| Formula | Symmetry | Theory | Result |
|---|---|---|---|
| C18H11BF5NO | No. 2 | r²SCAN+rVV10 | oxygen 2p occupation number per atom 4.6; centre of gravity of the occupied O 2p states with respect to the top of the valence band -4.99 eV; nitrogen 2p occupation number per atom 3.6; centre of gravity of the occupied N 2p states with respect to the top of the valence band -6.14 eV; fluorine 2p occupation number per atom 5.3; centre of gravity of the occupied F 2p states with respect to the top of the valence band -5.71 eV |
| AlGaAg2Ca | No. 44 | r2SCAN meta-GGA | aluminum 3p occupation number per atom 2.5; barycentre of the filled part of the Al 3p band referenced to the Fermi energy -2.83 eV |
| SrCuO4 | No. 2 | r2SCAN meta-GGA | copper 3d occupation number per atom 9.0; centre of gravity of the occupied Cu 3d states with respect to the top of the valence band -2.97 eV; oxygen 2p occupation number per atom 4.6; centre of gravity of the occupied O 2p states with respect to the top of the valence band -3.06 eV |
| ordered Cd0.75Zn0.25Se | No. 215 | r²SCAN+rVV10 | cadmium 4d occupation number per atom 10; centre of gravity of the occupied Cd 4d states with respect to the top of the valence band -7.87 eV; zinc 3d occupation number per atom 10; centre of gravity of the occupied Zn 3d states with respect to the top of the valence band -6.26 eV; selenium 4p occupation number per atom 5.2; centre of gravity of the occupied Se 4p states with respect to the top of the valence band -2.11 eV |
| ordered ZnTe0.2Se0.8 | No. 119 | r2SCAN meta-GGA | zinc 3d occupation number per atom 10; centre of gravity of the occupied Zn 3d states with respect to the top of the valence band -6.70 eV; tellurium 5s occupation number per atom 1.9; centre of gravity of the occupied Te 5s states with respect to the top of the valence band -10.97 eV; tellurium 5p occupation number per atom 5.1; centre of gravity of the occupied Te 5p states with respect to the top of the valence band -2.19 eV |
| C4H8Li2O8 | P-1 | r²SCAN+rVV10 | hydrogen 1s occupation number per atom 0.5; centre of gravity of the occupied H 1s states with respect to the top of the valence band -6.25 eV; carbon 2p occupation number per atom 2.2; centre of gravity of the occupied C 2p states with respect to the top of the valence band -5.50 eV; oxygen 2p occupation number per atom 4.8; centre of gravity of the occupied O 2p states with respect to the top of the valence band -3.30 eV |
| (BrF4)(AsF6) | P-1 | r²SCAN+rVV10 | fluorine 2p occupation number per atom 5.4; centre of gravity of the occupied F 2p states with respect to the top of the valence band -2.25 eV |
| ordered Ba0.125Sr0.5Ca0.375 | No. 129 | r2SCAN meta-GGA | barium 5p occupation number per atom 6.0; barycentre of the filled part of the Ba 5p band referenced to the Fermi energy -14.47 eV |